First-principles data

As2AuF12 [P-1, No. 2], O(F) defect (site 5 of 6), substituted fraction x = 1/24 by rVV10 → substitution energy E_sub 1.57 eV
Hf2ZrIrN (hafnium zirconium iridium nitride) [Cmcm, No. 63], Pb(Ir) defect, substituted fraction x = 1/6 by AM05 (remark: doubtful: it includes the strain energy of another functional's geometry) → substitution energy E_sub 2.44 eV
FIrS [R3m, No. 160], I(S) defect, substituted fraction x = 1/16 by r²SCAN+rVV10 → substitution energy E_sub 2.73 eV
BaSi2 (barium silicide) [Pnma, No. 62], Pd(Si) defect (site 3 of 3), substituted fraction x = 1/16 by rev-vdW-DF2 → substitution energy E_sub 0.75 eV
L21 Co2GaMn, Mg(Co) defect, substituted fraction x = 1/16 by PET-OMat-S (machine-learned potential) → substitution energy E_sub 1.16 eV
CoGa5 [I4/mcm], Al substituting for Ga (2-fold site), 1 in 20 by BEEF-vdW → substitution energy E_sub -0.19 eV
YB6 (yttrium boride) [Pm-3m, No. 221], P(B) defect, substituted fraction x = 1/48 by DFT (r2SCAN) (remark: doubtful) → substitution energy E_sub 3.52 eV
Ba2Pt3CuGe4 [C222], Al substituting for Pt (4-fold site), 1 in 9 by DFT-PBEsol → substitution energy E_sub 0.57 eV